wurtzite CdSe (space group P63mc), (21-30) surface, ending in CdSe over CdSe; r2SCAN+rVV10; outward displacement of the outermost Cd atoms relative to the slab centre -0.62 Å; outward displacement of the outermost Se atoms relative to the slab centre 0.16 Å
CdS (space group P63mc), interstitial S; r2SCAN+rVV10 with HSE06 band edges; charge-state transition level (2+/+) referenced to the VBM 0.24 eV; charge-state transition level (2+/+) under the CBM 1.95 eV; charge-state transition level (+/0) referenced to the VBM 0.54 eV; charge-state transition level (+/0) under the CBM 1.64 eV
monoclinic hafnium dioxide, Cu–La defect pair (Cu$_\text{i}$–La$_\text{Hf}$); DFT-HSE06; total magnetization for charge state q = +2 0 μB; total magnetization for charge state q = +1 1 μB; total magnetization for charge state q = 0 0 μB; total magnetization for charge state q = -2 0 μB
orthorhombic rubidium tetrathiotungstate (100) (space group Pnma), top layer S, then Rb, from the bulk band edges; DFT-HSE06; ionisation energy 5.6 eV